When rutile VO2 (space group #136) (-2% biaxial strain in the (001) plane) is calculated with PBEsol (remark: doubtful), the E(ε) − E(0) is 11.59 meV atom⁻¹.

When chalcopyrite CdSiAs2 (space group I-42d) is calculated with PBEsol, the V/N is 23.8 A^3/atom.

We ran rev-vdW-DF2 on TiSnS4 (space group P-6m2) and found that its V/N is 20.7 A^3/atom.

When VBrCl (space group #8) (at 1.5 GPa) is calculated with PBE+D3(BJ), the unit-cell edge length a is 5.958 Å, the b lattice parameter is 3.644 Å, the lattice constant c is 5.832 Å, the theoretical density is 4.365 g/cm3, the nearest-neighbor distance averaged over all atoms is 2.493 Å and the shortest Cl nearest-neighbour distance is 2.458 Å.

When TmMg (space group #221) is calculated with PW91, the net magnetization is 0.61 μB per atom.

We ran HSE06@PBE on double perovskite Cs2NaLaCl6 and found that its calculated bandgap energy is 6.70 eV.

When AuCu3Sn4 (space group C2) (+1% biaxial strain in the (001) plane) is calculated with LDA, the V/N is 19.0 A^3/atom.

When ordered Ge0.5Si2.5N4 (space group #6) (-3.6% biaxial strain in the (001) plane) is calculated with PBE, the unit-cell edge length a is 7.438 Å, the b lattice parameter is 2.849 Å, the lattice constant c is 7.831 Å, the theoretical density is 3.697 g/cm3, the nearest-neighbor distance averaged over all atoms is 1.725 Å and the shortest Ge nearest-neighbour distance is 1.793 Å.